[HSE06 (partly with r²SCAN force constants) + T-matrix and Boltzmann transport] AlN, point defect Co_Al, neutral, 4 unpaired electrons, 1e20 defects/cm³, averaged over directions (remark: the same calculation in r2SCAN missed its lab check; leaves out scattering by the defect's spin or reorientation): lattice thermal conductivity κL at 200 K = 271 W/mK, lattice thermal conductivity κL at 400 K = 132 W/mK, lattice thermal conductivity κL at 600 K = 90.1 W/mK
[ωB97M-V/SMD//B3LYP-D4] aqueous Si-Ge scission with HF as the etching species (SiH2(OH)-Ge(GeH3)3 cluster for SiGe), 3 further explicit waters, etchant at 1 mol/L, associative path (remark: this method missed its lab check): ΔEel(separated reactants → product complex) = -127.0 kJ/mol
[transition-state theory on optB88-vdW//r²SCAN+rVV10] amorphous SiO2 with 4.1 OH/nm², reaction O-[C4H12NSi]* + HfCl4 → O-HfCl3* + [C4H12NSi]Cl at a full inhibitor layer of bis(dimethylamino)dimethylsilane (bound by SiMe2(NMe2)2 + H* → SiC4H12N* + C2H7N; 2.1 per nm²), less one molecule per cell,, 1.45 nm² cell, gas at 10 Pa (remark: not checked against measurements; one patch of a glass that a learned potential made; the reference layer relaxed to a lower form; the slab has a lower form; with estimated vibrations): log10(k/s⁻¹) from the adsorbed state at 250 °C = -2.8
[r2SCAN] InGaZnO4 (amorphous, quench rate = 3 K/ps), Zn atom (bonded to 4 O; 3.10 Å from the defect) at interstitial H (charge +1; as a hydroxyl; nearest metals Zn at 2.5 Å, In at 2.6 Å, Ga at 2.9 Å, Zn at 2.9 Å and Zn at 3.1 Å) (remark: such values missed their lab check; a learned potential made the glass; includes a lasting rearrangement of the glass): C_Q(⁶⁷Zn) = 33.0 MHz, ηQ = 0.63
[transition-state theory on r²SCAN+rVV10] bare W(110), reaction [C5H7O2]* + Hf(NEtMe)4 → NEtMe* + [C5H7O2]Hf(NEtMe)3* (Hf(NEtMe)4 = tetrakis(ethylmethylamido)hafnium) at a full inhibitor layer of acetylacetone (enol) (bound by Hacac → C5H7O2* + ½ H2; 2.7 per nm²), 1.48 nm² cell, gas at 10 Pa (remark: not checked against measurements; from a constrained structure, not a true saddle; the final products' energy is unknown; with estimated vibrations): log10 of the net turnover frequency in s⁻¹ at 150 °C, neglecting competing reactions = -54.4, log10 of the net turnover frequency in s⁻¹ at 250 °C, neglecting competing reactions = -45.4, log10 of the net turnover frequency in s⁻¹ at 350 °C, neglecting competing reactions = -39.3
[r²SCAN+rVV10] W_3 supported on non-terminated Si(100) with a p(2×2) buckled-dimer structure, lowest form found, unreacted with the surface (remark: this method missed its lab check; may include a change of the surface itself; an atom lies within the surface): island binding energy per atom with respect to well-separated adatoms (> 0 if bound) = 0.43 eV, excess energy per atom relative to the bulk metal = 2.23 eV, E_bind per atom, free-atom reference (positive = stable) = 6.12 eV
[transition-state theory on r²SCAN+rVV10] hydroxylated m-ZrO2(-111) with 4.5 bridging OH/nm², reaction C4H10O3P* + H2O → BuPO3H2 + OH* at a full inhibitor layer of butylphosphonic acid (bound by BuPO3H2 + OH* → PC4H10O3* + H2O; 4.5 per nm²), 1.33 nm² cell, gas at 10 Pa (remark: this method missed its lab check on layers' densities and losses; a higher saddle may lie on the way; the reference surface relaxed to a lower form): Arrhenius activation energy for reaction from the adsorbed state (250 °C) = 0.66 eV, log10 of the forward prefactor in s⁻¹ at 250 °C, with the adsorbed state as the initial state = 11.9, log10(k/s⁻¹) from the adsorbed state at 250 °C = 5.5, log10 of the reaction probability at 250 °C = -13.2
[r²SCAN + Landauer transport] interstitial H at the (112)[1-10] symmetric tilt grain boundary in C11b MoSi2, 2.44 solute atoms per nm² (remark: this method missed its lab check on pure metals' clean boundaries; may not be converged; sensitive to the cell, as the crystal has few channels): solute contribution to the specific grain boundary resistance = -3.7 fΩ m², Sharvin-corrected specific resistance = 11.1 fΩ m², mean probability of electron backscattering at the interface = 59.0 %, area-normalized Landauer conductance = 0.05321 ×10¹⁵ S/m²
[r²SCAN+rVV10] bare Ru(0001), reaction NH2* → NH* + H* (ligand's decomposition on a metal; following NH3 → NH2* + H), 1.01 nm² cell: TS bond length of the N–H bond that is cleaved = 1.35 Å, lower bound on the imaginary vibrational wavenumber of the transition state = 1126 cm⁻¹
[harmonic transition-state theory on r²SCAN+rVV10//rev-vdW-DF2] breakdown of CH3CH(CH2)NC(CH3)NC(CH2)CH3 already adsorbed on copper (111) into CH3C(CH2)NC(CH3)N* and CH3CHCH2* (remark: the same calculation in rev-vdW-DF2 missed its lab check on barriers): log10 of the forward rate coefficient in s⁻¹ at 200 °C = 1.1, log10 of the forward rate coefficient in s⁻¹ at 300 °C = 3.3, log10 of the forward rate coefficient in s⁻¹ at 400 °C = 4.9, common logarithm of the rate constant of the back reaction in s⁻¹ per site, at 300 °C and unit coverages = 4.9
[ωB97M-V/SMD//B3LYP-D4] scission of the Si-N bond of Si(OH)3-N(SiH3)2 (a Si3N4 model cluster) by H2F3⁻ in aqueous solution, 3 further explicit waters, etchant at 1 mol/L, associative path (remark: this method missed its lab check): Gibbs energy change ΔG for forming the prereaction complex from the separated reactants at 25 °C = 8.8 kJ/mol, Gibbs free energy change at 25 °C from the separated reactants to transition state 1 (Si-F bond-forming step) = 46.9 kJ/mol, Gibbs free energy at 25 °C of adduct intermediate Int1 referenced to the infinitely separated reactants = 38.0 kJ/mol, Gibbs energy ΔG of transition state 2 (transfer of hydrogen) relative to the infinitely separated reactants at 25 °C = 50.2 kJ/mol, second-intermediate free energy referenced to the free reactants (adduct, 25 °C) = 10.7 kJ/mol, ΔG(separated reactants → Si-N cleavage TS3) at 25 °C = 11.6 kJ/mol
[RPBE] ScGe2 (space group Cmcm) (remark: not checked against measurements): AFS (sum of spin-up and spin-down) = 23.6 Å⁻², vF (Fermi-surface average) = 7.72 ×10⁵ m/s, DOS at EF = 0.401 states/(eV atom)
[RPBE] single Ni self-adatom on Ni(111) under 1.5% biaxial compression (remark: not checked against measurements): hopping barrier along the easiest diffusion direction = 0.091 eV
[RPBE//rev-vdW-DF2] reaction TaCp(NH)(CO)2* → TaCp(NH)(CO)* + CO* on N-terminated ε-TaN(10-11) (remark: this method puts whole depositions too far uphill): ΔEr (each adsorbed species calculated separately) = -0.17 eV
[ωB97M-V//ωB97X-D3(BJ)] the gas-phase dissociation BFI2⁻ → BFI + I⁻ (remark: not checked against measurements): dissociation energy at 0 K = 1.26 eV
[collision-limit rate theory on ωB97M-V//ωB97X-D3(BJ)] gas-phase reaction of CpNi(η³-C3H5) with AlH(CH3)2 to give CpNiH and Al(CH2CHCH2)(CH3)2 (remark: not checked against measurements; no saddle was found, and the real rate may be far lower; needs a change of spin, so may be far slower): log10 of an upper bound on the reaction probability per collision (100 °C, triplet path, high-pressure limit) = -8.8, log10 of an upper bound on the reaction probability per collision (200 °C, triplet path, high-pressure limit) = -6.5, log10 of an upper bound on the reaction probability per collision (300 °C, triplet path, high-pressure limit) = -5.0, log10 of an upper bound on the reaction probability per collision (400 °C, triplet path, high-pressure limit) = -4.0
[optB86b-vdW] bilayer of WSSe (S-W-Se from the bottom) on WSSe (Se-W-S from the bottom) sliding from AbA BcB to AbA CaC stacking, sites lettered from the bottom, anions in capitals (remark: not checked against measurements; sensitive to the choice of valence shells): interlayer BE = 24.91 meV/Å², interlayer sliding barrier = 15.98 meV per unit cell, sliding barrier per area ΔE/A = 1.767 meV/Å², maximum shear stress along the interlayer sliding path = 480 MPa
[LC-ωPBE-D3(BJ)/SMD//B3LYP-D4] the aqueous cleavage of the Si-O bond of Si(OH)F2-OSiH3 (a cluster model of SiO2) by acetic acid, 3 further explicit waters, etchant at 1 mol/L, associative path (remark: this method missed its lab check): Gibbs energy change ΔG for forming the prereaction complex from the separated reactants at 25 °C = 14.6 kJ/mol, ΔG(separated reactants → intermediate adduct) at 25 °C = 40.9 kJ/mol, Gibbs free energy of TS2 (Si–O bond cleavage with 2 H transfers) relative to the separated reactants at 25 °C = 78.5 kJ/mol, relative free energy of the product complex (PC) at 25 °C, with the sum of the isolated reactants set to zero = 51.4 kJ/mol
[RPBE//rev-vdW-DF2] Ti(NH)Br* → Ti(HBr)N* on N/Ti-terminated TiN(100) (remark: this method puts whole depositions too far uphill): ΔEr (each adsorbed species calculated separately) = 2.84 eV
[HSE06] monoclinic HfO2 (space group P2_1/c), point defect Pb_Hf, in its lowest form at each charge (remark: not checked against measurements): relaxation volume of the defect with charge 0 = 4.3 Å³, formation energy sensitivity to equibiaxial tensile strain in the (001) plane for the defect with charge 0, ∂E_form/∂ε = -58 meV/%, strain derivative of the defect formation energy under uniaxial tension along [100], charge state 0 = -20 meV/%
[LAK on r²SCAN geometries] amorphous 4:1:1 indium-gallium-zinc oxide, O atom (bonded to 2 In and 2 Zn; 3.74 Å from the defect) at an O vacancy holding two H (charge 0; as two H on metals; the missing O was bonded to 4 In; nearest metals In at 2.2 Å, In at 2.2 Å, In at 2.2 Å, In at 2.3 Å and In at 3.7 Å) (remark: such values missed their lab check; a learned potential made the glass; includes a lasting rearrangement of the glass): oxygen-17 quadrupolar coupling C_Q = 2.39 MHz
[r²SCAN-D4//ωB97X-D3(BJ)] dissociative electron attachment to gas-phase HfCl3Br yielding HfCl3⁻ + Br (remark: not checked against measurements): thermodynamic threshold energy at 0 K = 3.47 eV
[HSE06] wurtzite GaN (space group P63mc), F on N's site next to interstitial H, in its lowest form at each charge (remark: the pair may not be bound; not checked against measurements): lowest principal elastic dipole moment at charge +3 and EF = Ev (positive sign: defect expands the lattice) = 12.1 eV, P2 (principal elastic dipole components ordered P1 ≤ P2 ≤ P3, positive = expansive), q = +3, EF = E_VBM = 17.4 eV, maximum principal elastic dipole, charge +3, EF − E_VBM = 0 (positive for expansion) = 20.2 eV
[LAK on r²SCAN geometries] amorphous 2:1:2 indium-gallium-zinc oxide, H atom (neighbours In at 1.83 Å (which has 4 O), In at 2.10 Å (4 O); nearest O at 2.75 and 2.87 Å) at an O vacancy holding one H (charge +1; as H on metal; the missing O was bonded to 3 In; nearest metals In at 2.1 Å, In at 2.1 Å, In at 2.6 Å, In at 3.3 Å and Zn at 3.5 Å) (remark: such values missed their lab check, which had only other elements; a learned potential made the glass): ²H quadrupole coupling C_Q (eQV_zz/h) = 0.058 MHz, ηQ = 0.17
[r²SCAN ΔSCF on HSE06 geometries] Al2O3 on cation-terminated In0.5Ga0.5As(001), O atom (bonded to 3 Al at 1.76 to 1.90 Å; 4.1 Å from the defect's centre; 2.8 Å into the amorphous Al2O3 from the interface) at an O vacancy (charge 0; 5.8 Å into the amorphous Al2O3 from the interface) in a stack (remark: atoms' shifts narrowly missed their lab check; one small model of the interface; the alloy is an ordered stand-in): O 1s BE shift vs. the same atom without the defect = 0.05 eV
[r²SCAN+rVV10] clean GaN(000-1)-(2×2) surface with Ga adatoms, neutral Mg atom on Ga's site, 1.05 nm² cell (remark: the polar slab has an unscreened field): mean length of the Mg atom's bonds to the host (in an adatom's place) = 2.07 Å, average Mg–host bond length for Mg in the second atomic layer = 2.14 Å, mean length of the Mg atom's bonds to the host (in the fourth atomic layer) = 2.04 Å, average bond length between a Mg atom in the sixth atomic layer and its host neighbors = 2.04 Å
[r²SCAN with HSE06 band edges] ordered PbZr0.5Ti0.5O3 (space group R3m), point defect P_O, on the 9b site with 1 Zr + 1 Ti + 1 Pb neighbours at a mean 2.19 Å, in the growth that favours it most, with chemical potentials relative to the elements of -3.52 eV for P and -2.49 eV for O (remark: not checked against measurements): formation energy at the VBM for charge state +4 = -1.86 eV, formation energy at the VBM for charge state +3 = 0.16 eV, formation energy at the VBM for charge state +2 = 3.25 eV, formation energy at the VBM for charge state +1 = 5.29 eV, formation energy at the VBM for charge state 0 = 7.72 eV, formation energy at the VBM for charge state -1 = 9.37 eV
[ωB97X-D3(BJ)] gas-phase reaction HN(CH3)2 + Si(OH)(OSiH3)3 → H2O + Si(OSiH3)3(N(CH3)2), second reactant: a molecular model of a lone silanol; surface modeled: silica: bond length r(H–N) (reactant 1, reacting bond) = 1.01 Å, Mayer bond order (MBO) of the reactive H–N bond in the first reactant = 0.98, d(Si–O) of the reacting bond in the second reactant = 1.63 Å, Si–O Mayer bond order in the second reactant (reacting bond) = 1.34, Hirshfeld charge q(Si) at the reaction centre of the second reactant = 0.61 e
[LDA] anatase TiO2 co-doped with 2 Sc on Ti and 2 Cl on O sites per 8 formula units, lowest arrangement found, stress-free, space group P1, the ideal anatase cell's axes a ≤ b (remark: not checked against measurements): a-axis length = 3.771 Å, lattice parameter b = 3.790 Å, lattice parameter c = 11.175 Å, V/Z = 39.50 Å³, largest absolute difference between a cell angle and 90° = 8.3 °
[r²SCAN+rVV10] vacancy on an inner site of S in free-standing monolayer TiS3 (remark: a shallow level, mostly set by the cell's size; depends on the cell's size; the same atoms are lower as another defect; such values missed their lab check): charge-state transition level (+/0) referenced to the VBM = 0.26 eV, charge-state transition level (+/0) under the CBM = 0.26 eV, Fermi-level position of the +1/0 charge-state transition, with the vacuum level as zero = -5.33 eV
[PBE0-D3(BJ)//ωB97X-D3(BJ)] dissociation of gaseous Al(OH2) into Al and H2O (remark: not checked against measurements; a structure keeps a stray imaginary mode; the neutral has a lower form): bond strength (BDE, 0 K) = 0.37 eV
[r2SCAN] zinc blende GaN with Sc on 8.33% of the cation sites, stress-free, one quasi-random Ga44Sc4N48 cell: cell length a = 4.530 Å